{"compound": "solid Al2(tBu)4(N2H4)(N2H2)", "system": "molecular solid, C2/c, 2 f.u. per primitive cell", "method": "rev-vdW-DF2", "mean Al-N bond length [Å]": 1.970, "mean Al-C bond length [Å]": 2.009, "shortest intermolecular N-H contact [Å]": 1.91, "shortest intermolecular N-N contact [Å]": 2.86, "shortest intermolecular H-H contact [Å]": 2.18, "shortest intermolecular Al-N contact [Å]": 4.35}
{"compound": "solid Al2(C6H9F3NO)2(Me)4 (C6H9F3NO has SMILES CC(C)(C)N=C([O-])C(F)(F)F)", "system": "molecular crystal, sp. gr. P21/c, Z_prim = 2, one ordered configuration of the disordered crystal", "method": "rev-vdW-DF2", "mean Al-N bond length [Å]": 2.193, "mean Al-O bond length [Å]": 2.007, "mean Al-C bond length [Å]": 1.969, "shortest intermolecular H-H contact [Å]": 2.16, "shortest intermolecular C-H contact [Å]": 2.83, "shortest intermolecular F-H contact [Å]": 2.66}
{"compound": "solid Al2(C5H10N)2H4 (C5H10N has SMILES C1CC[N-]CC1)", "system": "molecular solid, P21/c, 2 f.u. per primitive cell", "method": "rev-vdW-DF2", "mean Al-N bond length [Å]": 1.966, "shortest intermolecular H-H contact [Å]": 2.30, "shortest intermolecular C-H contact [Å]": 3.00, "shortest intermolecular C-C contact [Å]": 3.62, "shortest intermolecular Al-C contact [Å]": 3.87}
{"compound": "solid Al(C17H30N3)(Me)2 (C17H30N3 has SMILES C1CCC(N=C([N-]C2CCCCC2)N2CCCC2)CC1)", "system": "molecular crystal, space group Pbcn, 4 formula units per primitive cell", "method": "rev-vdW-DF2", "mean Al-N bond length [Å]": 1.945, "mean Al-C bond length [Å]": 1.987, "shortest intermolecular H-H contact [Å]": 1.96, "shortest intermolecular N-H contact [Å]": 2.70, "shortest intermolecular C-H contact [Å]": 2.84, "shortest intermolecular Al-C contact [Å]": 4.27}